Computed values

Se substituting for Sb in LiCaSb in P4/nmm (under +1% of biaxial strain in the (001) plane (on the ordered crystal's own axes), 1 in 8) was studied in DFT (PBEsol) (remark: doubtful: the moment doesn't fit the electron count, so bands are partly filled on this k-mesh), where its M_tot per cell equals 0.553 μB and its largest atomic spin magnetic moment equals 0.023 μB. Within DFT (PBEsol), a (010) slab of hafnium zirconate in P2₁/m, #11 (slab thickness = 3.6 Å) is found to have a γ_surf of 0.99 J/m^2. A (112̄0) slab of CaF₂HfO₂ in R3m, #160 (slab thickness = 3.7 Å) was studied in DFT (PBEsol), where its γ_surf equals 0.72 J/m^2. Within DFT (PBEsol), Te substituting for As (site 1 of 2) in Al3AsSb2 in P3m1 (25% Te) is found to have a calculated HOMO-LUMO gap of 0.000 eV. A (110) slab of Pb₂SSe in P4mm, #99 (slab thickness = 18.4 Å) was studied in vdW-DF-cx, where its electron affinity equals 3.69 eV. Within PET-OMAD-S (machine-learned potential), AsCuPY in P4/nmm, #129 is found to have a lowest zone-center optical phonon frequency (negative if imaginary) of 66.28 cm-1. CdHg₃Te₄ in P4̄3m, #215 was studied in PET-MAD-S 1.6 (machine-learned potential), where its bulk modulus K equals 38 GPa. Ba₂H₃NO₆ in P6̄2m, #189 was studied in DFT (PBE), where its static dielectric constant ε_0 equals 9.9.